DFT results

NCl⁺ formation from gas-phase NClBr (e⁻ + NClBr → NCl⁺ + Br + 2e⁻) was studied in r²SCAN-D4//ωB97X-D3(BJ) (remark: not checked against measurements), where its thermochemical threshold at 0 K equals 12.55 eV.
Within PBE0-D3(BJ)//ωB97X-D3(BJ), the gas-phase dissociative electron attachment e⁻ + Nb(O)Me → NbO⁻ + CH3 (remark: not checked against measurements) is found to have a thermochemical threshold at 0 K of 1.57 eV.
Within r²SCAN-D4//ωB97X-D3(BJ), the gas-phase dissociative ionization e⁻ + CoCp2 → CoCp + Cp⁺ + 2 e⁻ (remark: not checked against measurements; a ground state's spin is unsure) is found to have a thermochemical threshold at 0 K of 12.18 eV.
Within ωB97M-V//ωB97X-D3(BJ), the gas-phase dissociative ionization e⁻ + HiPr-fmd → (CH3)2CHNHCHNC(CH3)2 + H⁺ + 2 e⁻ (parent molecule: N,N'-diisopropylformamidine) is found to have a thermochemical threshold at 0 K of 17.05 eV.
the process SI(g) + e⁻ → S(g) + I⁺(g) + 2e⁻ was studied in PBE0-D3(BJ)//ωB97X-D3(BJ) (remark: not checked against measurements), where its thermochemical threshold at 0 K equals 12.70 eV.
the gas-phase ion-pair formation e⁻ + Si(NMe2)(OMe) → Si(OMe)⁺ + NMe2⁻ + e⁻ was studied in CCSD(T)//ωB97X-D3(BJ) (remark: not checked against measurements), where its thermochemical threshold at 0 K equals 9.71 eV.
Within CCSD(T)//ωB97X-D3(BJ), the gas-phase dissociative ionization e⁻ + Mg(OMe)2 → Mg(OMe) + OCH3⁺ (rearranged) + 2 e⁻ (remark: not checked against measurements) is found to have a thermochemical threshold at 0 K of 11.31 eV.
Within ωB97M-V//ωB97X-D3(BJ), the gas-phase dissociative electron attachment e⁻ + AsEt2 → AsEt⁻ + C2H5 (remark: not checked against measurements) is found to have a thermochemical threshold at 0 K of 1.64 eV.
Within PBE0-D3(BJ)//ωB97X-D3(BJ), the gas-phase ion-pair formation e⁻ + ZnEt(NCO) → Zn(NCO)⁻ + C2H5⁺ + e⁻ (remark: not checked against measurements) is found to have a thermochemical threshold at 0 K of 8.95 eV.
the gas-phase dissociative ionization e⁻ + GeMe(NH2)2 → GeMe(NH2)⁺ + NH2 + 2 e⁻ was studied in B2GP-PLYP-D3(BJ)//ωB97X-D3(BJ) (remark: not checked against measurements), where its thermochemical threshold at 0 K equals 10.00 eV.
Within CCSD(T)//ωB97X-D3(BJ), electron-impact ion-pair formation from gas-phase BClBr2 giving BClBr⁺ and Br⁻ (remark: not checked against measurements) is found to have a thermochemical threshold at 0 K of 8.17 eV.
Within PBE0-D3(BJ)//ωB97X-D3(BJ), the gas-phase reaction e + Mo(CO)2(PF3) → CO⁺ + Mo(CO)(PF3) + 2e (remark: not checked against measurements; a ground state's spin is unsure) is found to have a thermochemical threshold at 0 K of 16.78 eV.
the formation of the HCHO⁺/CF3⁻ ion pair in electron collisions with free OCH2CF3 molecules (parent molecule: 2,2,2-trifluoroethoxyl radical) was studied in B2GP-PLYP-D3(BJ)//ωB97X-D3(BJ) (remark: not checked against measurements), where its thermochemical threshold at 0 K equals 9.90 eV.
the gas-phase dissociative electron attachment e⁻ + Sn(nBu)Cl3 → Sn(nBu)Cl2⁻ + Cl was studied in PBE0-D3(BJ)//ωB97X-D3(BJ) (remark: not checked against measurements), where its thermochemical threshold at 0 K equals 0.75 eV.
Within ωB97M-V//ωB97X-D3(BJ), electron-impact ion-pair formation from gas-phase AlH(NH2)2 giving Al(NH2)2⁺ and H⁻ (remark: not checked against measurements) is found to have a thermochemical threshold at 0 K of 9.53 eV.
the gas-phase dissociative electron attachment e⁻ + ZrCl3(OtBu) → ZrCl2(OtBu) + Cl⁻ was studied in B2GP-PLYP-D3(BJ)//ωB97X-D3(BJ) (remark: not checked against measurements), where its thermochemical threshold at 0 K equals 1.56 eV.
Within ωB97M-V//ωB97X-D3(BJ), the gas-phase dissociative ionization e⁻ + Ru(PMe3) → Ru + PMe3⁺ + 2 e⁻ (remark: not checked against measurements; an atom's spin-orbit lowering may be too small) is found to have a thermochemical threshold at 0 K of 9.41 eV.
Within ωB97M-V//ωB97X-D3(BJ), H⁺ ejection from gaseous CH2=CHCN under electron impact (products: CH2CCN + H⁺ + 2 e⁻) (parent molecule: acrylonitrile) is found to have a thermochemical threshold at 0 K of 17.94 eV.
Within ωB97M-V//ωB97X-D3(BJ), the gas-phase dissociative ionization e⁻ + IrCp(cod) → Ir(cod) + Cp⁺ + 2 e⁻ (cod: 1,5-cyclooctadiene) (remark: not checked against measurements) is found to have a thermochemical threshold at 0 K of 13.38 eV.
Within PBE0-D3(BJ)//ωB97X-D3(BJ), the gas-phase dissociative ionization e⁻ + SiCl3I → SiCl3 + I⁺ + 2 e⁻ (remark: not checked against measurements) is found to have a thermochemical threshold at 0 K of 13.41 eV.
Within CCSD(T)//ωB97X-D3(BJ), the gas-phase dissociative ionization e⁻ + P(OEt) → P + OEt⁺ (rearranged) + 2 e⁻ (remark: not checked against measurements) is found to have a thermochemical threshold at 0 K of 9.52 eV.
Within r²SCAN-D4//ωB97X-D3(BJ), the gas-phase dissociative ionization e⁻ + BMe2(NHMe) → BMe(NHMe)⁺ + CH3 + 2 e⁻ (remark: not checked against measurements) is found to have a thermochemical threshold at 0 K of 10.04 eV.
the gas-phase dissociative ionization e⁻ + Ge(dmamp) → Ge⁺ + dmamp + 2 e⁻ (dmamp: 1-dimethylamino-2-methyl-2-propoxo) was studied in ωB97M-V//ωB97X-D3(BJ) (remark: not checked against measurements), where its thermochemical threshold at 0 K equals 11.89 eV.
H⁺ fragment ion production via e⁻ + MgH(NH2) → Mg(NH2) + H⁺ + 2e⁻ in the gas phase was studied in CCSD(T)//ωB97X-D3(BJ) (remark: not checked against measurements), where its thermochemical threshold at 0 K equals 16.59 eV.